First-principles data

Task: estimate the HSE06+D3(BJ) result for rhombohedral LuFClI [No. 160].
Answer: calculated band gap 3.95 eV

Task: estimate the hybrid DFT (HSE06) result for rhombohedral Ge7STe6 [No. 166].
Answer: calculated band gap 0.44 eV

Q: What does DFT (r2SCAN) give for monoclinic TiSiTa2C4 [No. 10] (at the lattice parameters of TiAlTa2C4)?
A: The calculated band gap is 0.00 eV.

Task: estimate the mBJ result for Na2PbI4 [Cmmm] (-2.4% biaxial strain in the (001) plane).
Answer: calculated band gap 3.40 eV

Q: What does hybrid DFT (HSE06) give for Na2LaScSeS3 [Pm] (on the lattice of Na2YScSeS3)?
A: The calculated band gap is 2.56 eV.

Task: estimate the hybrid DFT (HSE06) result for PtPd4Bi [C2/m].
Answer: calculated band gap 0.00 eV

Q: What does r2SCAN0 give for tetragonal Zn3S2Se [No. 119] (-1.5% biaxial strain parallel to (100))?
A: The calculated band gap is 3.96 eV.

Q: What does hybrid DFT (HSE06) give for tetragonal NbAuAl2 [No. 123] (-1% biaxial strain parallel to (100))?
A: The calculated band gap is 0.00 eV.